DFT results

rhombohedral Cd3Zn2S2Te3 (space group R3m), (11-20) facet, 4.3 Å film | HSE06 hybrid DFT | E_vac − E_CBM 3.10 eV
RbCuO2 (space group Cmcm), (100) surface, 4.9 Å film | vdW-DF3-opt2 | E_vac − E_CBM 2.05 eV
WTi2SiC4 (space group P3m1), (11-20) surface, 6.5 Å film | HSE06 hybrid DFT (remark: doubtful: this k-mesh is coarse for a metal) | E_vac − E_CBM 3.46 eV
monoclinic Pb2ZnO2Cl2 (space group C2/m), two-dimensional structure, 1 layer | r2SCAN+rVV10 | E_vac − E_CBM 2.33 eV
rhombohedral MgZn4S3Te2 (space group R3m), (11-20) facet, 8.0 Å film | DFT (PBEsol) | E_vac − E_CBM 3.55 eV
trigonal AlSCl (space group P3m1), two-dimensional structure, 1 layer | SG4 (remark: doubtful) | E_vac − E_CBM 4.25 eV
hexagonal V2SiN2S2 (space group P-6m2), (11-20) facet, 7.5 Å film | r2SCAN meta-GGA | E_vac − E_CBM 5.49 eV
orthorhombic rubidium permanganate (space group Pnma), (001) facet, 3.8 Å film | r2SCAN meta-GGA | E_vac − E_CBM 5.22 eV
Sr6S5Se (space group C2/m), (010) surface, 12.7 Å film | HSE06 hybrid DFT | E_vac − E_CBM 1.62 eV
YI3, neutral Y vacancy in a sheet, 32-atom cell | r2SCAN meta-GGA (remark: doubtful) | E_vac − E_CBM 6.06 eV
CuWO4 (space group P21/c), (001) surface, 7.9 Å film | HSE06 hybrid DFT (remark: not the ground state) | E_vac − E_CBM 4.95 eV
trigonal PbCd2STe2 (space group P3m1), (11-20) facet, 11.7 Å film | DFT-LDA | E_vac − E_CBM 3.89 eV
orthorhombic Cd2SeTe (space group Pmc21), (010) facet, 7.7 Å film | HSE12s+SOC | E_vac − E_CBM 3.99 eV
Pb3S2Se (space group C2/c), (010) surface, 19.0 Å film | sX-LDA | E_vac − E_CBM 4.39 eV
rhombohedral Mg2Cd3SSe4 (space group R3m), (11-20) facet, 4.2 Å film | TASK | E_vac − E_CBM 2.50 eV
BiF2Cl, (001)-oriented film, about 14 Å thick (on the ordered crystal's own axes), with H for the outermost F | MS-B86bl | E_vac − E_CBM 3.65 eV
triclinic potassium tribromide (space group P-1), (010) facet, 12.3 Å film | HSE12 | E_vac − E_CBM 4.58 eV
hexagonal SrHOCl (space group P63mc), (11-20) facet, 6.2 Å film | AM05 | E_vac − E_CBM 0.75 eV
monoclinic AgHg2InS4 (space group Cm), (010) facet, 8.2 Å film | DFT-LDA | E_vac − E_CBM 4.46 eV
orthorhombic Mg2HgZn2Te5 (space group Imm2), (100) facet, 4.4 Å film | SOGGA | E_vac − E_CBM 3.24 eV
tetragonal InGa4Sb5 (space group I-4), (100) facet, 4.9 Å film | HSE06 hybrid DFT | E_vac − E_CBM 4.08 eV
HfTiSe4 (space group Imma), (110) surface, 7.7 Å film | HISS | E_vac − E_CBM 5.04 eV
monoclinic SnGe2SeTe2 (space group Cm), (010) facet, 4.2 Å film | DFT-LDA | E_vac − E_CBM 4.14 eV
CsPb2Cl5 (space group Immm), (100) surface, 4.3 Å film | HSEsol | E_vac − E_CBM 2.35 eV
hexagonal NaIBr2 (space group P63/mmc), (11-20) facet, 6.9 Å film | HSE06 hybrid DFT | E_vac − E_CBM 4.04 eV
orthorhombic Cs2PdSb2 (space group Cmcm), (010) facet, 22.6 Å film | HLE17 | E_vac − E_CBM 1.85 eV
orthorhombic barium zincate (space group Pnma), (100) facet, 9.0 Å film | r2SCAN+SOC | E_vac − E_CBM 1.44 eV
monoclinic InGaTe3 (space group P21/c), (010) facet, 8.1 Å film | HSEsol+SOC | E_vac − E_CBM 4.13 eV
orthorhombic SrPb4Se5 (space group Immm), (010) facet, 6.1 Å film | HSE06 hybrid DFT | E_vac − E_CBM 2.79 eV
rhombohedral GaAl4N2As3 (space group R3m), (11-20) facet, 7.3 Å film | vdW-DF3-opt2 (remark: doubtful: the cells may differ in a second way, such as a distortion that only some of them made, so their differences needn't come from the stated change) | E_vac − E_CBM 3.88 eV
trigonal PdTl2F6 (space group P-3m1), (10-10) facet, 10.2 Å film | HISS | E_vac − E_CBM 4.19 eV
orthorhombic Ag2SnS2Se (space group Cmc21), (100) facet, 18.3 Å film | DFT-LDA | E_vac − E_CBM 4.96 eV